| Compound | System | Method | Remark | Result |
|---|---|---|---|---|
| fluorinated wurtzite ZnO(10-10) slab, 11.9 F per nm² | Cl atom (bonded to 2 Zn of the surface) of reacted ZrCl4 (split into Cl3F2Zr (with F2 from the slab, on O and Zn) and Cl (on Zn)), areal coverage of 0.75 per square nanometer | HSE06 ΔSCF on r²SCAN+rVV10 geometries | not checked against measurements; the surface is metastable, as it has a lower form; other products may be lower | chemical shift ΔEb of the chlorine 2p3/2 binding energy relative to chlorine bonded to zirconium in ZrCl4 vapour -0.17 eV |
| amorphous SiO2 surface at a coverage of 4.1 OH per nm² | Cl atom (in a molecule with no bond to the surface; bonded to W; one of 6 alike) of intact adsorbed WCl6, areal coverage of 0.69 per square nanometer | PBEsol ΔSCF on r²SCAN+rVV10 geometries | not checked against measurements; one small patch, and a learned potential made the glass; the surface is metastable, as it has a lower form; less sure, as electrons probably drifted into a level that the hole pulls down | chemical shift ΔEb of the chlorine 2p3/2 binding energy relative to chlorine bonded to tungsten in WCl6 vapour -0.47 eV |